DFT results

a 5-layer stack of BN in Ab Ca Bc Ca Ac stacking (stacking notation starts at the bottom, capitals mark anions) was studied in optB86b-vdW (remark: not checked against measurements), where its interlayer distance between the facing atomic planes of layers 1 and 2 from the bottom equals 3.258 Å, its interlayer distance between the facing atomic planes of layers 2 and 3 from the bottom equals 3.247 Å, its interlayer distance between the facing atomic planes of layers 3 and 4 from the bottom equals 3.248 Å and its interlayer distance between the facing atomic planes of layers 4 and 5 from the bottom equals 3.275 Å.
AbA/BaB/AcA/CaC-stacked 4-layer WS2 (stacking notation starts at the bottom, capitals mark anions) was studied in DFT-LDA (remark: not checked against measurements), where its interlayer distance between the facing atomic planes of layers 1 and 2 from the bottom equals 2.945 Å, its interlayer distance between the facing atomic planes of layers 2 and 3 from the bottom equals 2.944 Å and its interlayer distance between the facing atomic planes of layers 3 and 4 from the bottom equals 2.944 Å.
Within r2SCAN+rVV10, a 5-layer stack of MoS2 in AbA CaC AcA BaB AbA stacking (stacking notation starts at the bottom, capitals mark anions) is found to have an interlayer distance between the facing atomic planes of layers 1 and 2 from the bottom of 3.099 Å, an interlayer distance between the facing atomic planes of layers 2 and 3 from the bottom of 3.110 Å, an interlayer distance between the facing atomic planes of layers 3 and 4 from the bottom of 3.089 Å and an interlayer distance between the facing atomic planes of layers 4 and 5 from the bottom of 3.119 Å.
a 4-layer stack of InSe in AbbA BccB CbbC BccB stacking (sites lettered from the bottom, anions in capitals) was studied in rev-vdW-DF2 (remark: not checked against measurements), where its interlayer distance between the facing atomic planes of layers 1 and 2 from the bottom equals 3.007 Å, its interlayer distance between the facing atomic planes of layers 2 and 3 from the bottom equals 3.073 Å and its interlayer distance between the facing atomic planes of layers 3 and 4 from the bottom equals 3.078 Å.
a 4-layer stack of H-MoTe2 in AbA CaC BcB CbC stacking (stacking notation starts at the bottom, capitals mark anions) was studied in rev-vdW-DF2 (remark: not checked against measurements), where its interlayer distance between the facing atomic planes of layers 1 and 2 from the bottom equals 3.441 Å, its interlayer distance between the facing atomic planes of layers 2 and 3 from the bottom equals 3.445 Å and its interlayer distance between the facing atomic planes of layers 3 and 4 from the bottom equals 3.404 Å.
a 5-layer stack of WSe2 in AbA CaC BcB CaC AbA stacking (stacking notation starts at the bottom, capitals mark anions) was studied in DFT-LDA (remark: not checked against measurements), where its interlayer distance between the facing atomic planes of layers 1 and 2 from the bottom equals 3.079 Å, its interlayer distance between the facing atomic planes of layers 2 and 3 from the bottom equals 3.088 Å, its interlayer distance between the facing atomic planes of layers 3 and 4 from the bottom equals 3.088 Å and its interlayer distance between the facing atomic planes of layers 4 and 5 from the bottom equals 3.079 Å.
a stack of α-In2Se3 (fourfold side down), α-In2Se3 (fourfold side down) and α-In2Se3 (fourfold side up) (bottom to top) in AbBcA CbBaC AcBbA stacking (stacking notation starts at the bottom, capitals mark anions) was studied in DFT-LDA (remark: not checked against measurements; rough, as the gap is nearly or fully closed), where its interlayer distance between the facing atomic planes of layers 1 and 2 from the bottom equals 2.833 Å and its interlayer distance between the facing atomic planes of layers 2 and 3 from the bottom equals 2.874 Å.
Within rev-vdW-DF2, a stack of MoS2, WS2 and WS2 (bottom to top) in AbA BaB CbC stacking (bottom-up stacking notation, uppercase anions, strained into a commensurate 1×1 cell) (remark: not checked against measurements) is found to have an interlayer distance between the facing atomic planes of layers 1 and 2 from the bottom of 3.052 Å and an interlayer distance between the facing atomic planes of layers 2 and 3 from the bottom of 3.051 Å.
Within DFT-LDA, 5-layer MoSe2 with AbA BcB AbA BcB AbA stacking (stacking notation starts at the bottom, capitals mark anions) (remark: not checked against measurements) is found to have an interlayer distance between the facing atomic planes of layers 1 and 2 from the bottom of 3.039 Å, an interlayer distance between the facing atomic planes of layers 2 and 3 from the bottom of 3.049 Å, an interlayer distance between the facing atomic planes of layers 3 and 4 from the bottom of 3.049 Å and an interlayer distance between the facing atomic planes of layers 4 and 5 from the bottom of 3.039 Å.
Within r2SCAN+rVV10, a 4-layer stack of MoSi2N4 in AbBcBbA BcCaCcB CaAbAaC AbBcBbA stacking (sites lettered from the bottom, anions in capitals) is found to have an interlayer distance between the facing atomic planes of layers 1 and 2 from the bottom of 2.991 Å, an interlayer distance between the facing atomic planes of layers 2 and 3 from the bottom of 2.988 Å and an interlayer distance between the facing atomic planes of layers 3 and 4 from the bottom of 2.991 Å.
a 3-layer stack of WSi2N4 in AbBcBbA CaAbAaC AbBcBbA stacking (stacking notation starts at the bottom, capitals mark anions) was studied in rev-vdW-DF2 (remark: not checked against measurements), where its interlayer distance between the facing atomic planes of layers 1 and 2 from the bottom equals 2.997 Å and its interlayer distance between the facing atomic planes of layers 2 and 3 from the bottom equals 2.997 Å.
Within rev-vdW-DF2, a stack of α-In2Se3-type Ga2Se3 (fourfold side down), α-In2Se3-type Ga2Se3 (fourfold side up) and α-In2Se3-type Ga2Se3 (fourfold side down) (bottom to top) in AbBcA BaCcB CaAbC stacking (stacking notation starts at the bottom, capitals mark anions) (remark: not checked against measurements) is found to have an interlayer distance between the facing atomic planes of layers 1 and 2 from the bottom of 3.092 Å and an interlayer distance between the facing atomic planes of layers 2 and 3 from the bottom of 3.216 Å.
a stack of MoSe2, WSe2 and WSe2 (bottom to top) in AbA CaC BcB stacking (bottom-up stacking notation, uppercase anions, strained into a commensurate 1×1 cell) was studied in r2SCAN+rVV10 (remark: not checked against measurements), where its interlayer distance between the facing atomic planes of layers 1 and 2 from the bottom equals 3.262 Å and its interlayer distance between the facing atomic planes of layers 2 and 3 from the bottom equals 3.278 Å.